1. HfO$_2$ with the monoclinic P21/c structure, Ba acceptors on 3.12% of the cation sublattice, O-site vacancies (1.56%) providing charge compensation, stress-free, one quasi-random Hf31BaO63 cell: r2SCAN+rVV10 ECN(Ba) 5.7, mean bond distance of Ba to its bonded neighbours 2.538 angstrom, ECN(Hf) 6.6, mean bond distance of Hf to its bonded neighbours 2.124 angstrom, ECN(O) 3.4, mean bond distance of O to its bonded neighbours 2.126 angstrom
2. ZrO$_2$ with the monoclinic P21/c structure, Ba acceptors on 3.12% of the cation sublattice, O-site vacancies (1.56%) providing charge compensation, clamped to the polar phase's (001) plane at -3% biaxial strain, in its own lowest orientation, one quasi-random Zr31BaO63 cell: r2SCAN+rVV10 ECN(Ba) 6.0, mean bond distance of Ba to its bonded neighbours 2.547 angstrom, ECN(Zr) 6.5, mean bond distance of Zr to its bonded neighbours 2.114 angstrom, ECN(O) 3.3, mean bond distance of O to its bonded neighbours 2.113 angstrom
3. charge-compensated Ba-doped tetragonal Hf$_{0.5}$Zr$_{0.5}$O$_2$ (P42/nmc) with Ba on 3.12% of cation sites and vacancies on 1.56% of O sites, clamped to the polar phase's (001) plane at -2% biaxial strain, in its own lowest orientation, one quasi-random Zr16Hf15BaO63 cell: r2SCAN+rVV10 (remark: the tetragonal cell is distorted, and is tetragonal only on average) ECN(Ba) 8.4, mean bond distance of Ba to its bonded neighbours 2.609 angstrom, ECN(Hf) 6.6, mean bond distance of Hf to its bonded neighbours 2.119 angstrom, ECN(Zr) 6.8, mean bond distance of Zr to its bonded neighbours 2.148 angstrom
4. polar orthorhombic (Pca21) HfO2 with Ba on 6.25% of the cation sites and Mo on 6.25% of the cation sites, stress-free, one quasi-random Hf28Ba2Mo2O64 cell: r2SCAN+rVV10 ECN(Ba) 7.0, mean bond distance of Ba to its bonded neighbours 2.503 angstrom, ECN(Hf) 6.5, mean bond distance of Hf to its bonded neighbours 2.129 angstrom, ECN(Mo) 5.5, mean bond distance of Mo to its bonded neighbours 1.936 angstrom